Simulation summary

RuO4 adsorbed on Ru(0001), with a full layer of H in fcc hollows, coverage 0.99 per nm², reacted: RuO4H (with H from the surface, on Ru) by rev-vdW-DF2 (remark: not checked against measurements; other products may be lower) -> E_ads for reactive adsorption from the gas phase (negative if exothermic) -1.81 eV
Al3Sc (Pm-3m), L12 structure, in shear on (111) along [1-10], other stresses relaxed by r2SCAN -> shear-induced dilatation at 19.9% shear strain 2.6 %, shear-induced dilatation at 21% shear strain 2.8 %, shear-induced dilatation at 22.8% shear strain 3.1 %, shear-induced dilatation at 24.5% shear strain 3.3 %
Al0.75Sc0.25N in the NaCl (B1) structure with 6.25% zirconium on the metal sites and compensating metal vacancies on 2.08% of them, no applied stress, one SQS realization with cell contents Al32Sc12Zr3N48 by r2SCAN+rVV10 (remark: not checked against measurements) -> a 4.218 Å
H-terminated Si(100)-(2×1) (one H per dimer atom), gain peak (mostly the Si-H stretch of SiH bonded to three Si) in the infrared difference spectrum (after less before, reacting groups only, field normal to the surface, 20 cm-1 line width) of the step Si-H* + Si(nPr)Cl3 → Si-Si(nPr)Cl2* + HCl, cell area 1.2 nm² by r2SCAN+rVV10 (remark: not checked against measurements; this method's intensities are noisy on Si and Ge, and weak ones by twofold or more; the product may have lower forms) -> gain in integrated IR intensity per cell, taken as that of one line of matching height 12 km/mol
vacuum-separated ZrO2 (001) slab containing 4 cation planes and constructed from the non-centrosymmetric orthorhombic structure (space group Pca2_1), polar along c, both faces bare and identified by their as-cleaved polarity by r2SCAN+rVV10 (remark: not checked against measurements; the film left that phase as it relaxed, and what it became depends on the search) -> mean d(M–O_2c) at the P⁺ surface 2.04 Å, average q_Bader of O bound to 2 cations (P+ face) -1.28 e, mean d(M–O_3c) at the P⁺ surface 2.07 Å, average q_Bader of O bound to 3 cations (P+ face) -1.30 e, mean d(M–O_4c) at the P⁺ surface 2.26 Å, average q_Bader of O bound to 4 cations (P+ face) -1.37 e
Ti(OiPr)4 adsorbed on TiN(111), with a full layer of O in the places of the next N, and H on one O in three, molecular adsorbate, areal density 0.62 nm⁻² by rev-vdW-DF2 (remark: not checked against measurements; an idealized termination) -> E_ads (negative for stable adsorption) -1.81 eV
zinc-blende-type Ga0.75Sc0.25N alloyed with Al at a cation fraction of 33.3%, no applied stress, one SQS realization with cell contents Ga20Al16Sc12N48 by HSE06 on r2SCAN+rVV10 geometries (remark: not checked against measurements) -> energy above the wurtzite phase 69.2 meV per formula unit
pair of neutral He and Tl atoms in vacuum, lowest potential curve found, separated-atom asymptote set to zero by scalar-relativistic MP2 (remark: not checked against measurements; lacks spin-orbit coupling, which matters here) -> E_int at R = 2 Å 0.728 eV, E_int at R = 2.2 Å 0.355 eV, E_int at R = 2.4 Å 0.164 eV, E_int at R = 2.6 Å 0.069 eV, E_int at R = 2.8 Å 0.023 eV
the reaction SiCl3OCH(CH2N(CH3)2)(CH3)* → dmap* + SiCl3* on Ni-terminated δ-Ni2Si(100) (axes b < a < c), dmap: 1-dimethylamino-2-propoxide by optB88-vdW//rev-vdW-DF2 (remark: not checked against measurements) -> surface reaction energy ΔE, each adsorbate in its own cell -0.66 eV
polar orthorhombic Hf0.5Zr0.5O2 (space group Pca2_1) with 3.12% of the cations replaced by Gd and 3.12% by Ta, no applied stress, one SQS realization with cell contents Hf15Zr15GdTaO64 by HSE06 (remark: not checked against measurements) -> average ion-clamped dielectric constant ε∞ 4.56
film of SiO2 on (110) Si0.75Ge0.25 fully strained to Si, model's 72 O atoms bonded to two Si in the amorphous SiO2 in a stack by PBEsol on HSE06 geometries (remark: atoms' shifts narrowly missed their lab check; one small model of the interface) -> mean initial-state O 1s core-level shift (CLS), referenced to the average BE inside the a-SiO2 0.02 eV, minimum initial-state O 1s core-level shift relative to the mean line inside the amorphous SiO2 -0.22 eV, O 1s ΔBE_max (initial state, vs. a-SiO2 interior mean) 0.22 eV
gas-phase reaction NbBr5 → NbBr4 + Br by rev-vdW-DF2//PBE0-D3(BJ) (remark: not checked against measurements) -> ΔrH(298 K) 248.6 kJ mol⁻¹
pair of neutral O and Xe atoms in vacuum, lowest-energy electronic solution found, head-on encounter, energy as ECM by scalar-relativistic PBE0 (remark: not checked against measurements) -> distance of closest approach r0 at E = 1000 eV 0.4758 Å, distance of closest approach r0 at E = 3000 eV 0.3092 Å
bulk HfF4 (C2/c), etch reaction HfF4(s) + PMe3(g) → HfF4(PMe3)(g) by rev-vdW-DF2//r2SCAN+rVV10 (remark: only r2SCAN+rVV10 has a lab check's verdict) -> overall energy of reaction per atom etched 1.13 eV
the Al adatom on fcc Al(100), in a larger cell of 175 sites, ideal cut by r2SCAN (remark: this method missed its lab check) -> migration activation energy 0.43 eV
bilayer α-In2Se3 with oppositely polarized layers (tetrahedral sides inward) sliding from AcBbA BcCaB into AcBbA CaAbC registry, -2% in-plane biaxial strain, sites labeled bottom to top, uppercase for anions and lowercase for cations by LDA (remark: not checked against measurements; a layer's own planes slip at some shifts, so it may keep its form only by symmetry; the LDA lacks long-range dispersion) -> interlayer binding energy 9.82 meV/Å^2
gas-phase formation of AlCl2I and HCl from AlCl3 and HI by protonolysis by PW6B95-D3(BJ)//ωB97X-D3(BJ) (remark: the same calculation in ωB97M-V missed its lab check on activation energies; the saddle lies below the separated products) -> Δ‡H at 298 K (singlet PES, referenced to separated reactants) -8.4 kJ mol⁻¹
reaction Al(C2H5)3Cl* + Ti(N(CH3)2)2Cl* → Ti(N(CH3)2)2(C2H5)Cl* + Al(C2H5)2Cl* on Al-terminated γ-TiAl(110) by optB88-vdW//rev-vdW-DF2 (remark: this method puts whole depositions too far uphill) -> surface reaction energy ΔE, each adsorbate in its own cell -0.24 eV
gaseous BMe(OtBu), name: (tert-butoxo)(methyl)boron by r2SCAN-D4//ωB97X-D3(BJ) (remark: not checked against measurements) -> vertical ionization energy 7.05 eV, adiabatic ionization potential 5.39 eV, adiabatic electron affinity (AEA) -0.08 eV, first VDE of the corresponding monoanion 0.21 eV
polar o-ZrO2 with 3.12% of the cations replaced by Ba and 1.56% of the O sites left vacant as compensation, film orientation (111), -2% biaxial strain, single quasi-random Zr31BaO63 supercell, lowest unconstrained path located for switching 32 formula units by HSE06 on r2SCAN+rVV10 geometries (remark: not checked against measurements) -> polarization switching barrier 28.3 meV per formula unit
clean Ge(001)-2×1, reaction GeH2(g) → GeH2* (addition to dangling bonds; the Ge atom bridges the two sites) at the two atoms of one dimer (bare Ge and bare Ge), 2.56 nm² cell by HSE06-D3(BJ)//r2SCAN+rVV10 (remark: not checked against measurements) -> E_rxn (product vs. separated reactants) -2.51 eV
one Al atom on a perfect, vacancy-free 1T-HfSe2 ML sheet (freestanding) by rev-vdW-DF2 on r2SCAN+rVV10 geometries (remark: not checked against measurements; may not be converged) -> activation energy for penetration of the sheet from the site where it lands 2.53 eV
H3O⁺-assisted cleavage of the Si–N bond of Si(NH2)F2-NH2 (a Si3N4 model cluster) by HF in water, 3 additional explicit water molecules, 1 M preassociated etchant, associative pathway by DLPNO-CCSD(T)/CBS//B3LYP-D4 plus ωB97M-V/SMD solvation (remark: this method missed its lab check) -> G_rel of the 5th intermediate (adduct, T = 25 °C, referenced to separated reactants) -128.7 kJ mol⁻¹, ΔG of TS5 (Si–N cleavage) vs. separated reactants at 25 °C -69.3 kJ mol⁻¹, ΔG of the product complex vs. separated reactants (25 °C) -155.3 kJ mol⁻¹
dissociative electron capture by gaseous HOCl to give ClO⁻ and atomic hydrogen by ωB97M-V//ωB97X-D3(BJ) (remark: not checked against measurements) -> reaction threshold energy from thermochemistry at 0 K 1.79 eV
gaseous isobutene, C atom (bonded to 3 H and C; one of 2 alike), isolated molecule by HSE06 ΔSCF on r2SCAN+rVV10 geometries -> C 1s BE (vs. E_vac, one-point calibration to experiment) 290.71 eV, C 1s BE shift from C with 4 bonded H neighbors in CH4 vapor -0.13 eV
amorphous In-Ga-Zn oxide (In:Ga:Zn = 5:1:6), O atom (bonded to 2 In and 1 Zn; to 2 In and 2 Zn without the defect; 2.22 Å from the defect) at an O vacancy (charge +2; the missing O was bonded to 4 In; nearest metals In at 1.8 Å, In at 2.2 Å, In at 2.2 Å, In at 2.8 Å and In at 3.6 Å) by HSE06 on r2SCAN geometries (remark: such values missed their lab check; a learned potential made the glass; includes a lasting rearrangement of the glass) -> C_Q (e²qQ/h) of ¹⁷O 5.14 MHz
Ir adatom at a close-packed Cu(100) step by RPBE (remark: the same calculation in r2SCAN+rVV10 missed its lab check on metal adatoms; the adatom is metastable, as it's lower once it enters or rearranges the surface) -> E_ads(step foot) relative to the gas-phase atom (negative = exothermic) -4.814 eV
alpha-GaN, Ni incorporated on the Ga sublattice, charge -1, spin 1, about C1 symmetry, nucleus: N with 3 Ga at 1.90 to 1.92 Å and 1 Ni at 2.01 Å, 2.01 Å from the atom with the most spin, the higher in isotropic coupling's size of 2 such by PBEsol on HSE06 geometries -> isotropic part of the nitrogen-14 hyperfine tensor 9.24 MHz, nitrogen-14 anisotropic hyperfine parameter (A∥ − a)/2 2.79 MHz, ¹⁴N nuclear quadrupole coupling constant -0.45 MHz, spin-up minus spin-down electron count in the atom's Voronoi cell 0.121 electrons
gaseous SiH2(tBu), name: (tert-butyl)dihydridosilicon by binary-encounter-Bethe (BEB) theory on Hartree-Fock orbitals with an ωB97M-V threshold (remark: not checked against measurements) -> maximum total EI cross section 14.8 Å², electron ionization (EI) cross-section peak energy 70 eV
H⁺ release in aqueous medium ([RuO4] + H2O ⇄ [RuO4(OH)]⁻ + H⁺) by DLPNO-CCSD(T)/CBS//B3LYP-D4 plus ωB97M-V/SMD solvation with no outer waters and a literature proton hydration energy (remark: the same calculation in ωB97M-V/SMD missed its lab check; the method's mean absolute error on like measurements is 4.4 log units; a large T1 diagnostic) -> acid dissociation constant (pKa) at 25 °C 23.2
amorphous oxide with a metal composition of In:Ga:Zn = 1:3:6, O atom (bonded to 1 In, 1 Ga and 2 Zn; 3.23 Å from the defect) at an O vacancy holding one H (charge +1; as H on metal; the missing O was bonded to 1 Ga and 3 Zn; nearest metals Ga at 1.7 Å, Zn at 2.1 Å, Zn at 2.4 Å, Zn at 2.8 Å and Zn at 3.3 Å) by LAK on r2SCAN geometries (remark: such values missed their lab check; a learned potential made the glass) -> C_Q (e²qQ/h) of ¹⁷O -2.74 MHz
adsorbed Co monomer on clean θ-TaN(0001) (Ta-terminated), unreacted adsorbed state by PBEsol (remark: the same calculation in r2SCAN+rVV10 missed its lab check) -> −E_ads, relative to the free atom (positive for stable adsorption) 5.67 eV